Simulation summary

formula	space group	functional	remark	formation energy per atom [eV atom⁻¹]
Nb4C3N	Pm-3m	PBE	doubtful: it includes the strain energy of another functional's geometry	-0.70
Sn4C3Ge	R3m	LDA	doubtful: it includes the strain energy of another functional's geometry	0.82